[r²SCAN with HSE06 band edges] ZrO2 with an AgRu metal gate (remark: a learned potential made the glass; doubtful): hole barrier = 3.946 eV
[r²SCAN+rVV10] hexagonal Ru(0001) on top of half-Heusler YPtSb(110): shortest distance across = 2.71 Å, interface dipole = 1.53 eV
[r²SCAN+rVV10] Cmcm SrSn(111) on C2/c SrAl4O7(110): shortest distance across = 2.34 Å, interface dipole = 0.78 eV
[r²SCAN+rVV10 with HSE06 band edges] orthorhombic CaNb2O4(010)/rhombohedral LiCoO2(0001) heterojunction: valence offset (film less substrate) = 2.93 eV, conduction offset (film less substrate) = 0.77 eV
[r²SCAN+rVV10] cubic CdSe(111)A on top of hexagonal LaSeF(0001): work of separation = 1.12 J/m², shortest distance across = 2.55 Å, interface dipole = -0.98 eV
[r²SCAN+rVV10] SiC(10−10) (4H structure) with a CuPd(110) overlayer (remark: this method failed its lab check): work of separation = 3.17 J/m², work of adhesion (at most twice the metal's surface energy) = 3.17 J/m², contact angle = 51 degrees
[r²SCAN+rVV10] P42/mnm MoO2(100) on P-4m2 HgCdTe2(100) [zincblende (110)] (remark: this method failed a lab check: work of separation): work of separation = 0.17 J/m²
[r2SCAN meta-GGA] film of Cu2Sb on ZnO(000-1): interface energy = 0.89 J/m²
[r2SCAN meta-GGA] crystalline Mo3W on amorphous Al2O3 with 2 O/nm² between them (remark: a learned potential made the glass; this method failed its lab check): effective work function = 4.374 eV
[r²SCAN+rVV10] Im-3m W(110) on Fm-3m LaN(100) (remark: this method failed a lab check: work of separation): work of separation = 2.33 J/m²
[r2SCAN meta-GGA] ZrO2 with a Ru3Sc metal gate (remark: a learned potential made the glass): work function of the parted electrode = 3.332 eV, unrelaxed work of separation = 3.672 J/m²
[dielectric-dependent PBE0] Y0.7P0.3O1.8 on top of monolayer WSe2 (remark: a learned potential made the glass; this method failed its lab check): calculated insulator gap = 7.060 eV